Simulation summary

According to PBEsol, Re_1 on monolayer MoTe2 (before reaction with the surface) (remark: the same calculation in r2SCAN+rVV10 missed its lab check; an atom lies within the surface) has an energy released on adsorbing a free atom from vacuum (positive if exothermic) of 5.28 eV.
At the HSE06+D3(BJ)//r²SCAN+rVV10 level, a single Sn adatom on 4H-SiC(0001), with one H on each top Si atom (unreacted with the surface) (remark: the same calculation in r2SCAN+rVV10 missed its lab check) shows an energy released on adsorbing a free atom from vacuum (positive if exothermic) of 0.65 eV.
According to PBEsol, a Mg adatom on Cu(100) (before reaction with the surface) (remark: the same calculation in r2SCAN+rVV10 missed its lab check) has an energy released on adsorbing a free atom from vacuum (positive if exothermic) of 1.97 eV.
According to HSE06+D3(BJ)//r²SCAN+rVV10, a single Nb adatom on clean Ge(100)-p(2×2) with buckled dimers (before reaction with the surface) (remark: the same calculation in r2SCAN+rVV10 missed its lab check; may include a change of the surface itself) has an energy released on adsorbing a free atom from vacuum (positive if exothermic) of 5.53 eV.
At the PBEsol level, a single Fe adatom on bare wurtzite ZnO(10-10) (unreacted with the surface) (remark: the same calculation in r2SCAN+rVV10 missed its lab check) shows an energy released on adsorbing a free atom from vacuum (positive if exothermic) of 2.56 eV.
At the rev-vdW-DF2 level, Mo_1 on monolayer WS2 (before reaction with the surface) (remark: the same calculation in r2SCAN+rVV10 missed its lab check) shows an energy released on adsorbing a free atom from vacuum (positive if exothermic) of 1.22 eV.
According to r²SCAN+rVV10, a single Fe adatom on bare TaC(100) (unreacted with the surface) (remark: this method missed its lab check) has an energy released on adsorbing a free atom from vacuum (positive if exothermic) of 3.19 eV.
At the HSE06+D3(BJ)//r²SCAN+rVV10 level, an adsorbed Nb monomer on Si(100)-(2×1) with one H at each end of every surface dimer (with any surface reaction taken into account) (remark: the same calculation in r2SCAN+rVV10 missed its lab check; an atom lies within the surface; it reacts with the surface, and a lower structure may well be missing) shows an energy released on adsorbing a free atom from vacuum (positive if exothermic) of 4.31 eV.
According to rev-vdW-DF2, atomic Zn on a single PtSe2 sheet (1T polytype, isolated adatom) (before reaction with the surface) (remark: the same calculation in r2SCAN+rVV10 missed its lab check) has an energy released on adsorbing a free atom from vacuum (positive if exothermic) of 0.19 eV.
According to PBEsol, Mg_1 on clean ZrN(100) (before reaction with the surface) (remark: the same calculation in r2SCAN+rVV10 missed its lab check) has an energy released on adsorbing a free atom from vacuum (positive if exothermic) of 1.07 eV.
According to rev-vdW-DF2, a single Ag adatom on α-cristobalite SiO2(101) with 2.4 OSiMe3 and 2.4 OH per nm² (before reaction with the surface) (remark: the same calculation in r2SCAN+rVV10 missed its lab check; an atom lies within the surface) has an energy released on adsorbing a free atom from vacuum (positive if exothermic) of 0.31 eV.
At the RPBE level, a Mg adatom on Mo(110) (before reaction with the surface) (remark: the same calculation in r2SCAN+rVV10 missed its lab check) shows an energy released on adsorbing a free atom from vacuum (positive if exothermic) of 1.69 eV.